Calculated properties

When tetrakis(dimethylamido)hafnium adsorbed on a full inhibitor layer of 2,2,6,6-tetramethyl-3,5-heptanedione (enol) (bound by Hthd + OH* → C11H19O2* + H2O; 1.4 per nm²) on amorphous SiO2 with 4.1 OH per nm² (1.45 nm² cell) is calculated with optB88-vdW//r2SCAN+rVV10 (remark: not checked against measurements; one patch of a glass that a learned potential made; the reference layer relaxed to a lower form; the slab has a lower form), the molecular adsorption energy (negative if bound) is -1.16 eV.